Simulation summary

Formula & Symmetry & Case & Theory & Remark & Result \\
\hline
a shorted capacitor of tetragonal (P4mm) BaTiO3 (001) between TiC(001) electrodes & - & 17 cation planes thick, ending in TiO2, rock-salt TiC strained to fit the film, abrupt single-domain model & TASK on r2SCAN+rVV10 geometries & the same calculation in HSE06 missed its lab check; the electrode is strained by up to 8.2%; carriers spilled into the film in r2SCAN+rVV10, so barriers and fields reflect a pinned band edge, not the interface & electron Schottky barrier height with polarization pointing away from the interface 0.79 eV; electron barrier height for polarization directed toward the interface -0.11 eV; hole barrier height for polarization directed away from the interface 1.81 eV; p-type SBH (polarization into the interface) 2.71 eV \\
ZnGaInO4 & P2/m & S_{O} defect, ordered-cation cell, O site, neighbours 2 Ga + 2 Zn, d_avg = 1.99 Å, M = 1 μB (q = +3), M = 0 μB (q = +2), metastable at q = +3 & DD-r2SCAN & one charge is never the lowest (negative U); an unsure charge correction; such values missed their lab check & ΔE_rel at q = +3, initial geometry q = +2 0.93 eV; S (q = +3, from the q = +2 geometry) 38; effective mode energy in charge state +3, one-dimensional +3/+2 configuration coordinate 19 meV; ΔE_rel at q = +2, initial geometry q = +3 1.13 eV; S (q = +2, from the q = +3 geometry) 49; effective mode energy in charge state +2, one-dimensional +3/+2 configuration coordinate 19 meV \\
Ni2Si & Pnma & bound F–vacancy pair, with the vacancy on the Si site, & RPBE on rescaled r2SCAN geometries & not checked against measurements & base-10 logarithm of the number of vacancies per host atom needed to bind half of the fluorine atoms at 100 °C -26.7; base-10 logarithm of the number of vacancies per host atom needed to bind half of the fluorine atoms at 400 °C -15.4; base-10 logarithm of the number of vacancies per host atom needed to bind half of the fluorine atoms at 800 °C -10.1 \\
amorphous SiOC (9 at.% C, no H, modeled as Si42C10O64) & - & one Ar atom, most stable site in a single supercell, center 3.41 Å from the nearest unperturbed host atom, shortest guest–host distance d(Ar–O) = 3.42 Å, static & r2SCAN+rVV10 & the glass is a bond-switching model & harmonic vibrational frequency of the guest's highest mode with the glass atoms frozen 40 cm^-1; guest harm. vib. freq. (2nd highest, glass fixed) 30 cm^-1 \\
gas-phase ion-pair formation e⁻ + SiCl3(Me-amd) → SiCl3⁻ + Me-amd⁺ (rearranged) + e⁻ & - & Me-amd: N,N'-dimethylacetamidinato & r2SCAN-D4//ωB97X-D3(BJ) & not checked against measurements & thermodynamic threshold energy at 0 K 9.55 eV \\
gaseous Sc(OMe)3 & - & name: trimethoxoscandium & ωB97M-V//ωB97X-D3(BJ) & - & Sc 4s contribution to the orbital occupied by the extra electron at the optimized anion geometry 40 %; Sc 3d contribution to the orbital occupied by the extra electron at the optimized anion geometry 30 %; excess-electron MO fraction outside the free atoms' occupied AO shells (optimized anion) 28 %; r_rms of the extra electron's orbital in the relaxed anion 2.6 Å \\
amorphous In-Ga-Zn oxide (In:Ga:Zn = 1:4:1) & - & In atom (bonded to 6 O; 3.97 Å from the defect) at an O vacancy holding two H (charge +2; as one H on metal and a hydroxyl; the missing O was bonded to 3 Ga; nearest metals Ga at 1.8 Å, Ga at 2.4 Å, Ga at 2.8 Å, Ga at 2.9 Å and Ga at 3.1 Å) & DFT-r2SCAN & not checked against measurements; a learned potential made the glass; without the cell's charged background, about 0.2 eV higher per unit of positive charge; with the core hole its sign may differ & initial-state contribution to the In 1s binding energy shift from the average over In atoms in the defect-free film -0.11 eV; ΔE_B(In 1s, initial state) with respect to the same site in the defect-free cell -0.12 eV \\
gaseous Mo(PMe3) & - & name: (trimethylphosphine)molybdenum & binary-encounter-Bethe (BEB) theory on Hartree-Fock orbitals with an ωB97M-V threshold & not checked against measurements; Hartree-Fock's electronic state may differ from DFT's; a ground state's spin is unsure & total ionization cross section at an incident electron energy of 50 eV 18.6 Å²; total ionization cross section at an incident electron energy of 70 eV 18.9 Å²; total ionization cross section at an incident electron energy of 100 eV 17.9 Å²; total ionization cross section at an incident electron energy of 200 eV 13.8 Å²; total ionization cross section at an incident electron energy of 500 eV 7.90 Å²; total ionization cross section at an incident electron energy of 1000 eV 4.74 Å² \\
C2H4 adsorbed on Si(100)-(2×1), with one H on each dimer atom & - & coverage 0.85 per nm², reacted: C2H5 (with H from the surface, on Si) & rev-vdW-DF2//r2SCAN+rVV10 & not checked against measurements; other products may be lower & energy of reactive adsorption from the gas phase, negative for exothermic adsorption -1.53 eV \\
gaseous FeH(CO)3⁻ & - & triplet, anion of: tricarbonylhydridoiron & ωB97X-D3(BJ) & a ground state's spin is unsure & Fe–H interatomic distance 1.653 Å; distance from central Fe to ligand C 1.817 Å; angle C-Fe-C 99 degrees; C–Fe–H angle 119 degrees \\
amorphous HfO2 with 6.7 OH groups/nm² & - & C atom (bonded to O and 2 C, and to O of the surface) of intact adsorbed acetone, θ = 0.84 nm⁻² & r2SCAN+rVV10 & one small patch, and a learned potential made the glass; a bond of the surface opens & internuclear distance of the carbon-oxygen bond 1.40 Å; bond length d(C-C) 1.51 Å; adsorbate–substrate bond distance d(C–O) 1.46 Å; vertical distance above the highest heavy atom of the adsorbate-free surface -0.5 Å \\
amorphous In-Ga-Zn-O (In:Ga:Zn = 1:3:6) & - & O atom (neighbours Zn at 1.98 Å (which has 4 O), Zn at 1.99 Å (4 O), Zn at 2.03 Å (5 O), In at 2.08 Å (4 O); 1.53 Å from the defect) at an O vacancy (charge +1; the missing O was bonded to 1 In, 1 Ga and 2 Zn; nearest metals Ga at 1.8 Å, In at 2.0 Å, Zn at 2.1 Å, Zn at 2.1 Å and Zn at 3.5 Å) & DFT-r2SCAN & a learned potential made the glass; this form is never the stable one in HSE06 & s-orbital spin population in the atom's PAW sphere 0.008 electrons; p-orbital spin population in the atom's PAW sphere 0.052 electrons \\